First-principles data

Crystal	Symmetry	Case	Functional	Remark	Result
Rb2Pt(CN)4	#74	O substitutional on N, site 8i at 0.22 0.25 0.97, in equilibrium with the phases into which the crystal would decompose	r²SCAN with HSE06 band edges	-	formation energy with Fermi level in mid gap 1.52 eV
SrZn2Ge2	I4/mmm	(101) surface, ending in Sr over Zn	r2SCAN	-	work function 2.3 eV
MgTa2O6	#136	Cr substitutional on Mg	HSE06	-	transition level above valence band (+3/+2) 0.33 eV; transition level below conduction band (+3/+2) 4.07 eV; transition level above valence band (+2/+1) 0.78 eV; transition level below conduction band (+2/+1) 3.63 eV; transition level above valence band (+1/0) 4.03 eV; transition level below conduction band (+1/0) 0.38 eV
Ca4GeN4	#14	interstitial Ge	r²SCAN with HSE06 band edges	further charges may be stable	transition level above valence band (+2/0) 1.52 eV; transition level below conduction band (+2/0) 0.93 eV; transition level above valence band (0/-1) 1.84 eV; transition level below conduction band (0/-1) 0.61 eV; transition level above valence band (-1/-2) 2.36 eV; transition level below conduction band (-1/-2) 0.09 eV
Nb2Ga0.25Sn0.75C	P63/mmc	random alloy	r2SCAN	-	mean nearest neighbour distances (Nb–Ga) 2.92 Å; mean nearest neighbour distances (Nb–Sn) 2.95 Å; mean nearest neighbour distances (Ga–Ga) 3.17 Å; mean nearest neighbour distances (Ga–Sn) 3.20 Å; mean nearest neighbour distances (Sn–Sn) 3.25 Å
tetragonal AgInS2	-	S-on-In antisite	r²SCAN with HSE06 band edges	-	emission width at 300 K (hole capture at charge -1) 0.24 eV
ScTiCu4In2	#123	(100) face, outermost layer ScCu2In, subsurface TiCu2In and, on the other side, outermost layer TiCu2In, subsurface ScCu2In	r2SCAN	-	mean surface energy 1.52 J/m²; mean tensile surface stress averaged over directions 2.3 N/m
AgAuO2	#14	Ag-on-Au antisite	r²SCAN with HSE06 band edges	further charges may be stable	zero phonon line (hole capture at charge -1) 1.44 eV; relaxation energy (hole capture at charge -1) 0.16 eV; mean phonon energy (hole capture at charge -1) 48 meV; lower bound on the Huang Rhys factor (hole capture at charge -1) 3.2; classical barrier to nonradiative capture (hole capture at charge -1) 2.66 eV; emission peak if radiative (hole capture at charge -1) 1.29 eV
brannerite-type CdV2O6	C2/m	N on O's site, site 4i at 0.33 0 0.87	HSE06	-	transition level above valence band (+3/+2) 1.27 eV; transition level below conduction band (+3/+2) 2.42 eV
chalcopyrite AgGaS2	-	Ag monovacancy, in the growth that favours it most	r²SCAN with HSE06 band edges	-	formation energy with Fermi level in mid gap 0.00 eV
delta-Ni2Si	-	single zirconium impurity atom	r2SCAN	it replaces Si; with a chemical potential of -1.27 eV for the replaced atom	heat of solution from its element -0.02 eV
alpha-Al2O3	#167	defect pair of a Ga substitutional on Al and an Y substitutional on Al	HSE06	-	net spin moment (charge +1) 1 μB; net spin moment (charge 0) 0 μB; net spin moment (charge -2) 0 μB
CaV4O10	Pmm2	(011) surface, ending in half a plane of O over VO and O and, on the other side, ending in O over O, O, V, V, half a plane of O and O	r2SCAN	-	mean surface energy 0.53 J/m²; mean tensile surface stress averaged over directions 0.3 N/m
2H-MoS2	P63/mmc	interstitial N	HSE06	-	transition level above valence band (0/-1) 0.75 eV; transition level below conduction band (0/-1) 0.70 eV
paracelsian-type SrGa2Si2O8	-	Ga-on-Sr antisite, in the growth that favours it most	r²SCAN with HSE06 band edges	-	formation energy with Fermi level in mid gap 2.90 eV
Rb2PtCl6	#225	interstitial Cl, in the growth that favours it most	r²SCAN+rVV10 with HSE06 band edges	-	formation energy with Fermi level in mid gap 2.50 eV
WAl2	P6422	(0001) surface, ending in WAl2 over WAl2	r2SCAN	-	tensile surface stress averaged over directions 3.2 N/m
YB3O6	#72	Zr substitutional on Y, in the growth that favours it most	r²SCAN with HSE06 band edges	-	formation energy with Fermi level at valence band top (charge +1) -2.73 eV; formation energy with Fermi level at valence band top (charge 0) 1.71 eV; formation energy with Fermi level at valence band top (charge -1) 8.85 eV
YCuSe2	#10	Mg substitutional on Y, site 1a at 0 0 0	HSE06	-	transition level above valence band (0/-1) 0.03 eV; transition level below conduction band (0/-1) 1.58 eV
Ba4BiO6	R-3c	(01-12) surface, ending in half a plane of Bi over O	r2SCAN	-	tensile surface stress averaged over directions 1.1 N/m
MgPSe2S	#12	(001) face, outermost layer 2 Se, subsurface S	r²SCAN+rVV10	-	surface energy 0.1 J/m2
LaZnPO	#129	(100) face, outermost layer LaZnPO, subsurface LaZnPO, from the bulk band edges	HSE06	-	electron affinity 2.7 eV
Ag2BeSiSe4	I-4	P on Si's site, in the growth that favours it most	r²SCAN with HSE06 band edges	-	formation energy with Fermi level at valence band top (charge +1) -0.18 eV; formation energy with Fermi level at valence band top (charge 0) 1.29 eV; formation energy with Fermi level at valence band top (charge -1) 3.04 eV
YPSe3S	#2	Zr substitutional on Y	r²SCAN+rVV10 with HSE06 band edges	-	unpaired electrons (charge +1) 0.00; unpaired electrons (charge 0) 1; unpaired electrons (charge -1) 0.00
beta-Mo2N	-	(001) face, outermost layer Mo, subsurface N	r2SCAN	-	surface energy 2.0 J/m2
MgO	Fm-3m	Ga on Mg's site next to N on O's site	HSE06	-	binding energy (positive if they attract) (Fermi level at mid-gap) 1.18 eV; binding energy (positive if they attract) (Fermi level at the conduction band's bottom) -0.12 eV; binding energy (positive if they attract) (between neutral defects) 4.65 eV
Cd5ZnO6	#12	(10-1) face, outermost layer O, subsurface Cd5ZnO4	r2SCAN	-	surface energy 0.7 J/m2
Sc4Te4Se	#12	(001) face, outermost layer Te, subsurface Sc and Te	r²SCAN+rVV10	-	work function 4.4 eV
Sr2Zr3O8	#12	Sr-on-Zr antisite, site 4h at 0 0.26 0.5	r²SCAN with HSE06 band edges	-	zero phonon line (electron capture at charge -1) 3.84 eV; relaxation energy (electron capture at charge -1) 1.29 eV; mean phonon energy (electron capture at charge -1) 48 meV; lower bound on the Huang Rhys factor (electron capture at charge -1) 26.8; classical barrier to nonradiative capture (electron capture at charge -1) 1.27 eV; emission peak if radiative (electron capture at charge -1) 2.55 eV
In2Se5	#12	(40-1) face, outermost layer Se, subsurface Se and In	r²SCAN+rVV10	-	calculated gap at face 1.06 eV
AlN	-	defect pair of a B substitutional on Al and a Zr substitutional on Al	r2SCAN	-	transition level above valence band (+2/+1) -0.24 eV; transition level above valence band (+1/0) 3.75 eV; transition level above valence band (0/-1) 4.40 eV
Ag2GeTeS2	#44	(010) face, outermost layer Ag, subsurface S	r²SCAN+rVV10	-	surface energy 0.4 J/m2